AM05 run on Ge10SiC (Cm, monoclinic) finished: density of electronic states g(E) within roughly 0.4 eV on either side of the Fermi level = 0.089 states/eV per atom
OFR2 run on 1T-ZrTe2 (P-3m1) finished: density of electronic states g(E) within roughly 0.4 eV on either side of the Fermi level = 0.297 states/eV per atom
PBEsol run on In4B4P2Sb5As (Fmm2, orthorhombic) finished: density of electronic states g(E) within roughly 0.4 eV on either side of the Fermi level = 0.138 states/eV per atom, mixing energy relative to In2B2PSb3 and In2B2PAs3 in the P-4m2 structure = -0.499 meV atom⁻¹
GFN1-xTB (tight binding) run on Zr4CuSe4S4 (I-4m2), O substituting for S, 1 in 8 finished: density of electronic states g(E) within roughly 0.4 eV on either side of the Fermi level = 1.631 states/eV per atom
PBEsol run on PtMoHf2Si2 (Pmc2_1, orthorhombic), substitutional gallium on the silicon site (site 1 of 2), 1 out of 8 finished: density of electronic states g(E) within roughly 0.4 eV on either side of the Fermi level = 0.649 states/eV per atom
TM run on In3Se4 (R-3m), Pt substituting for In (6-fold site), 1 in 12 finished: density of electronic states g(E) within roughly 0.4 eV on either side of the Fermi level = 0.157 states/eV per atom
HSE06 run on ZnCuRhLa (R3m, rhombohedral) finished: density of electronic states g(E) within roughly 0.4 eV on either side of the Fermi level = 0.398 states/eV per atom
MS1 run on Sn2Pd9Hf (P4/mmm, tetragonal), neutral palladium vacancy (site 3 of 4), supercell of 24 atoms finished: density of electronic states g(E) within roughly 0.4 eV on either side of the Fermi level = 0.287 states/eV per atom
HSE06 run on Y2Au2Si3 (P21/m) finished: density of electronic states g(E) within roughly 0.4 eV on either side of the Fermi level = 0.228 states/eV per atom
PBEsol run on Y6BS5 (C2/m) finished: density of electronic states g(E) within roughly 0.4 eV on either side of the Fermi level = 0.316 states/eV per atom
rev-vdW-DF2 run on Hf2Zr4CN5 (Pmmm) finished: density of electronic states g(E) within roughly 0.4 eV on either side of the Fermi level = 0.306 states/eV per atom
HSE06 run on Al3CaGe (P1, triclinic), substitutional arsenic on the germanium site, 11.1% As doping finished: density of electronic states g(E) within roughly 0.4 eV on either side of the Fermi level = 0.350 states/eV per atom
PBEsol run on Sn2Ni4CaSr (P-6m2, hexagonal) finished: density of electronic states g(E) within roughly 0.4 eV on either side of the Fermi level = 0.635 states/eV per atom, VRH shear modulus G = 33.05 GPa, VRH Young's modulus = 85.30 GPa, C11 = 176.8 GPa, C12 = 82.73 GPa, C13 = 18.74 GPa
PBEsol+SOC run on fluorite protactinium dioxide finished: density of electronic states g(E) within roughly 0.4 eV on either side of the Fermi level = 0.822 states/eV per atom
r²SCAN run on NbZr4N4 (I4/m, tetragonal) finished: density of electronic states g(E) within roughly 0.4 eV on either side of the Fermi level = 0.326 states/eV per atom
HSE12 run on InAlMg6Sr (P4mm, tetragonal) finished: density of electronic states g(E) within roughly 0.4 eV on either side of the Fermi level = 0.303 states/eV per atom
LDA run on PtScMg (P31m, trigonal), substitutional palladium on the platinum site (next to 6 Mg and 3 Sc), 1 out of 18 finished: density of electronic states g(E) within roughly 0.4 eV on either side of the Fermi level = 0.791 states/eV per atom
PBEsol run on γ2-Al8Mn5 (R3m, rhombohedral), substitutional lithium on the aluminum site (next to 7 Al and 5 Mn), 1 out of 16 (remark: doubtful) finished: density of electronic states g(E) within roughly 0.4 eV on either side of the Fermi level = 0.701 states/eV per atom
AM05 run on Cu3Rh2CoZr3Si6 (F222, orthorhombic) finished: density of electronic states g(E) within roughly 0.4 eV on either side of the Fermi level = 0.553 states/eV per atom
r2SCAN-L run on YInIr2O7 (Imma) finished: density of electronic states g(E) within roughly 0.4 eV on either side of the Fermi level = 0.508 states/eV per atom, mixing energy relative to Y2Ir2O7 and In2Ir2O7 in the Fd-3m structure = -4.167 meV atom⁻¹
LDA run on TaSnTiSe6 (P3m1, trigonal), substitutional lead on the tin site, 1 out of 4 finished: density of electronic states g(E) within roughly 0.4 eV on either side of the Fermi level = 0.419 states/eV per atom
r²SCAN run on rock-salt NbC (Fm-3m) finished: density of electronic states g(E) within roughly 0.4 eV on either side of the Fermi level = 0.361 states/eV per atom
WC run on GdRu2Si2 (I4/mmm), Ga substituting for Si, 25% Ga finished: density of electronic states g(E) within roughly 0.4 eV on either side of the Fermi level = 0.576 states/eV per atom, DOS spin polarization near EF = -5.50 %, total magnetic moment per cell = 14.4 μB, largest local magnetic moment (spin contribution) = 6.987 μB
LDA run on YLa2Mg (P4mm, tetragonal), neutral lanthanum vacancy (next to 8 La and 4 Mg), supercell of 32 atoms finished: density of electronic states g(E) within roughly 0.4 eV on either side of the Fermi level = 1.220 states/eV per atom